Calculated properties

According to r2SCAN, F6 Ga1 Sr1 (space group R-3m, rhombohedral) has a spin wave stiffness of 281 meV Å² and an exchange stiffness of 1.1 pJ/m. According to r2SCAN, Au1 Pt9 V2 (space group P4/mmm, tetragonal) has a field gradient Vzz (Au) of 6.19 ×10²¹ V/m² and a field gradient's asymmetry (Au) of 0.00. At the r2SCAN + SOC level, Be1 Mn1 Se2 (space group I-42d, tetragonal) shows a magnetic anisotropy constant of 0.14 MJ/m³ and a magnetic anisotropy energy of 0.073 meV per magnetic atom. According to DD-RSH-CAM, the point defect Li_Mg in Mg6 O8 Ti1 (space group Fm-3m, cubic) (remark: further charges may be stable) has a transition level above valence band (+1/0) of 1.49 eV and a transition level below conduction band (+1/0) of 6.26 eV. According to r2SCAN, NaScSi2O6 pyroxene has a hole polaron mass of 8.1 m_e. At the r2SCAN+rVV10 level, monolayer MoTe2 on Ir(110) shows a change of vacuum level on adding the sheet of -0.704 eV. According to r2SCAN+rVV10, Eu2 N2 Yb1 (space group P-3m1, trigonal) has a states at Fermi level with spin-orbit coupling of 1.53 per eV per atom. According to r2SCAN + SOC, Mg2TiIr5B2 (space group P4/mbm) (remark: The undoped crystal's own electrons and holes change the coefficient by 10 μV/K or more up to 10²¹ per cm³ at 300 K, up to 10²¹ at 600 K and up to 10²¹ at 900 K, and the second set's often at heavier doping and lower temperature too. Those values hang on the overlap, and on giving electrons and holes the same relaxation time. r2SCAN can close a real gap) has a undoped Seebeck coefficient with scattering by density of states (300 K) of -4 μV/K. At the r2SCAN level, DyOs2Si2 (space group I4/mmm) shows a field gradient Vzz (Os) of 17.9 ×10²¹ V/m², a field gradient's asymmetry (Os) of 0.00, a quadrupole coupling size (Os) of 372 MHz and a highest NQR line (Os) of 186 MHz. According to HSE06, a random alloy of ZnSn0.875Si0.125As2 (space group I-42d) has a calculated gap bowing of 0.33 eV. According to r2SCAN+rVV10, Bi3 Ir1 (space group Im-3, cubic) has a field gradient Vzz (Ir) of -0.46 ×10²¹ V/m², a field gradient's asymmetry (Ir) of 0.00, a quadrupole coupling size (Ir) of 9.14 MHz and a highest NQR line (Ir) of 4.57 MHz. At the r2SCAN + SOC level, electrons in Mg1 Sb2 Te4 (space group R-3m, rhombohedral) (remark: The undoped crystal's own electrons and holes change the coefficient by 10 μV/K or more up to 10¹⁸ per cm³ at 600 K and up to 10¹⁹ at 900 K, and the second set's often at heavier doping and lower temperature too. Those values hang on the gap, and on giving electrons and holes the same relaxation time. r2SCAN usually makes a gap too narrow. HSE06 gives these bands a gap of 0.48 eV) shows a highest power factor over relaxation time (900 K) of 99 ×10¹⁰ W/(m K² s). At the r2SCAN level, the 197Au Mössbauer spectrum of Al4 Au1 Pt1 (space group P4/mmm, tetragonal) shows a quadrupole splitting (Au) of -0.46 mm/s, a field gradient Vzz (Au) of -4.38 ×10²¹ V/m² and a field gradient's asymmetry (Au) of 0.00. At the r2SCAN level, Ce1 Hg1 La1 O2 (space group I4mm, tetragonal) shows a quadrupole coupling size (Hg) of 381 MHz, a highest NQR line (Hg) of 190 MHz, a field gradient Vzz (O) of 0.58 ×10²¹ V/m², a quadrupole coupling size (O) of 0.360 MHz and a highest NQR line (O) of 0.101 MHz. At the r2SCAN level, Ni4PtGa (space group Imma) shows a field gradient Vzz (Pt) of 3.74 ×10²¹ V/m² and a field gradient's asymmetry (Pt) of 0.79. At the r2SCAN level, Ca8 N5 (space group F-43m, cubic) shows a net moment of 0.00 μB per atom. At the r2SCAN+rVV10 level, the Pt3Sn(111)/SiO2(001) (α-cristobalite structure) interface (remark: this method failed a lab check: a work of adhesion's change between two substrates) shows a work of separation of 0.41 J/m², a work of adhesion (at most twice the metal's surface energy) of 0.41 J/m² and a contact angle of 139 degrees. At the r2SCAN with HSE06 band edges level, the point defect Nb_Th in K3 Na1 O6 Th2 (space group C2/c, monoclinic) (crystallographic site 4e, x/a = 0, y/b = 0.25, z/c = 0.25) shows a transition level above valence band (+1/0) of 4.29 eV, a transition level below conduction band (+1/0) of 0.97 eV, a transition level above valence band (0/-1) of 4.88 eV and a transition level below conduction band (0/-1) of 0.38 eV. According to DD-RSH-CAM, the point defect Va_Cu in stannite-type Cu2CdSnS4 has a transition level above valence band (0/-1) of 0.82 eV and a transition level below conduction band (0/-1) of 0.86 eV. At the r2SCAN+rVV10 with HSE06 band edges level, Pm-3m Pd3Sn(100) on Pnma LaAsTe(001) (remark: this method failed a lab check: a barrier's change between two metals on one substrate) shows a hole barrier of 0.26 eV. At the r2SCAN level, glassy InTe (atomic ratio In:Te = 12:88) shows a static dielectric constant of 32.709. According to r2SCAN, Ag2 F6 P1 (space group C2/c, monoclinic) has a permittivity at 633 nm (ε1) of 2.0 and a permittivity at 633 nm (ε2) of 0.05. According to r2SCAN+rVV10, the Au(111)/KCl(001) (rock salt structure) interface has a spacing of 3.10 Å. At the r2SCAN + SOC level, Al4 Co1 Ru3 (space group I4/mmm, tetragonal) shows an orbital moments (spins along a, Co) of 0.034 μB and an orbital moments (spins along [0 1 0.05], Co) of 0.034 μB.